First-principles data

[r2SCAN] ZnO (wurtzite), La content 12.5% of cation sites, compensating cation vacancies 6.25% of cation sites, 0 GPa, Zn39La6O48 quasirandom supercell, single configuration, one polar domain (remark: not checked against measurements): e33 piezoelectric coefficient = 1.30 C m⁻², e31 piezoelectric coefficient = -0.47 C m⁻², e15 piezoelectric coefficient = -0.55 C m⁻², effective thin-film piezoelectric coefficient e31,f = -1.16 C m⁻²
[r2SCAN] amorphous InGaZnO4 (cooled at 270 K/ps), O atom (bonded to 1 In, 2 Ga and 1 Zn; to 1 In and 2 Ga without the defect; 3.36 Å from the defect) at an O vacancy holding two H (charge +2; as one H on metal and a hydroxyl; the missing O was bonded to 2 In, 1 Ga and 1 Zn; nearest metals Ga at 1.7 Å, Zn at 2.2 Å, In at 2.3 Å, In at 2.3 Å and In at 3.7 Å) (remark: not checked against measurements; a learned potential made the glass; without the cell's charged background, about 0.2 eV higher per unit of positive charge; with the core hole its sign may differ): initial-state chemical shift of the O 1s binding energy from its mean in the defect-free film = 0.32 eV, initial-state O 1s core-level binding energy shift relative to the same atom in the defect-free structure = 0.23 eV
[RPBE on rescaled PBEsol geometries] CoAl (space group Pm-3m), free-standing 1.87 nm thick (111) film, 23 atomic layers, both faces Al-terminated, 300 K, current along [10-1] (remark: not checked against measurements): G_ball/W = 10.7 G₀/nm, area-normalized ballistic conductance = 0.434 ×10¹⁵ S/m², (G_bal/A)/(G_bal/A)_bulk = 1.04, relative conductivity σ/σ_bulk (constant-τ approximation, same τ for both) = 0.800
[HSE06 + Boltzmann transport with a constant mean free path] BaRh2Si2 (space group P21/c), r2SCAN structure, axes b < c < a (remark: not checked against measurements): transverse Lorentz-force magnetoresistance Δρ/ρ (mean over three axes, B × MFP = 100 T nm) = 2.0 %, transverse Lorentz-force magnetoresistance Δρ/ρ (mean over three axes, B × MFP = 1000 T nm) = 63 %, orbital Δρ_∥/ρ_0 averaged over three axes at Bℓ = 100 T·nm = 0.96 %, orbital Δρ_∥/ρ_0 averaged over three axes at Bℓ = 1000 T·nm = 19 %
[rev-vdW-DF2] Al(CH3)ClI adsorbed on an aluminum-terminated γ-TiAl(110) slab (remark: this method missed its lab check on binding energies; some starts fell apart, so it may be short-lived): free energy of adsorption with harmonic vibrational contributions at 200 °C and 10 Pa = -0.45 eV, free energy of adsorption with harmonic vibrational contributions at 300 °C and 10 Pa = -0.17 eV, free energy of adsorption with harmonic vibrational contributions at 400 °C and 10 Pa = 0.10 eV
[r²SCAN-D4//ωB97X-D3(BJ)] reaction InBr2I(g) + e⁻ → InBrI⁻(g) + Br(g) (remark: not checked against measurements): E_th (thermochemical, 0 K) = -0.08 eV
[scalar-relativistic Hartree-Fock] an isolated pair of neutral Rb and Hg atoms, lowest electronic state found, relative to the separate atoms (remark: not checked against measurements): interatomic potential energy U(r) at r = 0.8 Å = 674.7 eV, interatomic potential energy U(r) at r = 0.9 Å = 417.3 eV, interatomic potential energy U(r) at r = 1 Å = 263.2 eV, interatomic potential energy U(r) at r = 1.1 Å = 170.4 eV, interatomic potential energy U(r) at r = 1.2 Å = 113.2 eV, interatomic potential energy U(r) at r = 1.3 Å = 76.87 eV
[RPBE ΔSCF on r²SCAN+rVV10 geometries] gaseous ethylmethylamine (HNEtMe), N atom (bonded to H and 2 C), isolated molecular species: N 1s XPS binding energy on the vacuum scale with single-line experimental calibration = 404.61 eV, E_B(N 1s) − E_B(N 1s of N bonded to 3 H in gas-phase NH3) = -0.91 eV